{"formula": "Ga5N2P2As", "sg": "R3m", "xc": "PBE", "energy of formation [eV/atom]": -0.16}
{"formula": "Cs2TlFeF6", "sg": "Fm-3m", "case": "(110) surface, 9.9 Å film", "xc": "PBE", "ionization energy [eV]": 5.22}